{"compound": "tetragonal Sc2PBr", "space_group": "P4/mmm, tetragonal", "method": "DFT (PBEsol)", "volume [Å³/atom]": 18.0}